Simulation summary

HSE06 ΔSCF on r2SCAN geometries predicts that the Al-Ge pair (Al_{Si}–Ge_{Si}) in Si (charge -1, atom: Al with 3 Si at 2.41 Å and 1 Ge at 2.43 Å, part of the defect) (remark: such values missed their lab check, which had only other elements; one k-point can split like atoms by about 0.3 eV) has a core-level Al 2p binding-energy shift (relative to Al on Si's site at charge -1) of 0.05 eV.
HSE06-D3(BJ)//r2SCAN+rVV10 gives the reaction AlCl3(g) → AlCl2* + Cl* (dissociative adsorption; AlCl2 goes to the C atom and Cl to the Si atom) at an atom of a step's edge and the lower terrace's nearest (bare Si and bare C) on otherwise H-covered 4H-SiC(000-1) with bilayer steps (2.62 nm² cell) (remark: not checked against measurements) an adsorption energy before reaction (negative if bound) of -4.01 eV.
r2SCAN+rVV10//rev-vdW-DF2 predicts that a (110)-oriented surface of Pt₂Si [I4/mmm] (outer planes as cut: Pt2/Si/Pt2/Si at depths of 0.0/1.4/2.8/4.2 Å, axes: 4.0 × 4.0 × 6.0 Å) (remark: not checked against measurements) has a surface energy (at mid-range chemical potentials) of 2.6 J/m2.
HSE06 predicts that the P-F pair (P_{Si}–Fᵢ) in alpha-quartz SiO₂ [P3₂21] (charge +1, spin 1/2, about C1 symmetry, nucleus: O with 2 Si at 1.68 to 1.88 Å, with the most spin) (remark: HSE06, which gave the structure, may spread the hole too far) has a net p spin on the atom (in its PAW sphere) of 0.607 electrons.
r2SCAN gives a Zn atom (bonded to 4 O at 1.91 to 2.00 Å) in amorphous InGaZnO4 (cooled at 3 K/ps) (defect-free, quenched sample 4) (remark: such values missed their lab check; a learned potential made the glass; the sign means little, as η is near 1) a quadrupole coupling C_Q of ⁶⁷Zn of 16.6 MHz and a field-gradient asymmetry η of 0.95.
ωB97M-V//ωB97X-D3(BJ) gives gaseous Mo(PF3) (name: (trifluorophosphine)molybdenum) (remark: the triplet is spin-contaminated, so the true gap may differ much; a ground state's spin is unsure) an electronic energy of the triplet relative to the quintet of 0.58 eV.
HSE06 on r2SCAN+rVV10 geometries gives monoclinic HfO₂, space group P21/c, with Te substituted on 12.5% of the cation sublattice (stress-free, one quasi-random Hf28Te4O64 cell) (remark: not checked against measurements) a highest filled level relative to the polar Pca21 phase's (aligned at the anions) of 0.10 eV and a lowest empty level relative to the polar Pca21 phase's (aligned at the anions) of -0.19 eV.
r2SCAN gives silicon at the [11̄0] tilt Σ11 (113) symmetric coincidence-site-lattice grain boundary in FCC Al (substituting on the most open Al site, one solute atom per 0.93 nm²) (remark: this method missed its lab check) a segregation energy from a substitutional site in bulk Al (negative if bound) of 0.02 eV.
RPBE ΔSCF on r2SCAN+rVV10 geometries gives a surface Ni atom (bonded to H, 6 Al and 4 Ni, and to Si of the adsorbate; level with the adsorbate-free surface's top heavy atom; one of 2 alike) beside intact adsorbed SiH3(NEt2) on clean NiAl(110) surface (coverage 1.08 per nm²) (remark: its lab check passed, but had no case like this) a core-level Ni 2p3/2 binding energy (from the Fermi level, calibrated to one measured line) of 853.37 eV and a core-level Ni 2p3/2 binding-energy shift (relative to the substrate's own line) of 0.50 eV.
HSE06 (partly with r2SCAN force constants) + T-matrix and Boltzmann transport predicts that a Sr-for-Ga substitution (Sr_{Ga}) in GaAs (charge -1, Sr relaxed off the site, no free-carrier scattering) (remark: the same calculation in r2SCAN missed its lab check on dopants that give free carriers; the defect's scattering is probably a little low; from a small supercell, whose images affect the defect strongly) has a lattice thermal conductivity at 300 K (1e17 defects/cm³) of 45.9 W/(m K), a lattice thermal conductivity at 300 K (1e18 defects/cm³) of 43.7 W/(m K), a lattice thermal conductivity at 300 K (1e19 defects/cm³) of 34.4 W/(m K), a lattice thermal conductivity at 300 K (1e20 defects/cm³) of 17.9 W/(m K) and a lattice thermal conductivity at 300 K (1e21 defects/cm³) of 6.00 W/(m K).
HSE06-D3(BJ)//r2SCAN+rVV10 predicts that the etch step (*Ge)SiCl3 + *Ge-Cl → *Ge-*Ge + SiCl4(g), where the two that stay were already bonded before the step (SiCl4 leaving, with a neighbour's Cl; once the site has reacted with 2 HCl) on Si0.5Ge0.5(100)-(2×1), with one Cl on each dimer atom (at the Si that starts bonded to Cl at 2.03, Cl at 2.03, Cl at 2.04 and Ge at 2.43 Å, whose 2.43 Å bond breaks, 1.22 nm² cell) (remark: includes the strain of a crowded layer; its k-points omit Γ, so the gap may be too wide; may include the relief of strain in an etched pit; one random arrangement of the alloy) has a calculated gap of the thin slab with its surface states (after the step, with any gaseous product gone) of 1.16 eV, a highest occupied level of the slab (after the step, with any gaseous product gone, relative to vacuum) of -6.06 eV and a lowest unoccupied level of the slab (after the step, with any gaseous product gone, relative to vacuum) of -4.90 eV.
r2SCAN gives tetragonal (P42/nmc) ZrO2 with Y on 6.25% of the cation sites and compensating vacancies on 1.56% of the O sites (clamped to the polar phase's (111) plane at -2% biaxial strain, in its own lowest orientation, one quasi-random Zr30Y2O63 cell) (remark: the same calculation in r2SCAN+rVV10 missed its lab check; the tetragonal cell is distorted, and is tetragonal only on average) a mean static permittivity (at fixed strain) of 41.1, a static permittivity normal to the film (at fixed strain, with its fourfold axis at about 55° to the film's normal) of 50.8, a lowest principal static permittivity (at fixed strain) of 20.0, a middle principal static permittivity (at fixed strain) of 37.8 and a highest principal static permittivity (at fixed strain) of 65.5.